CoFe₃O₂₄P₆V₂ (space group P1) / r²SCAN+U / enthalpy of formation -2.24 eV per atom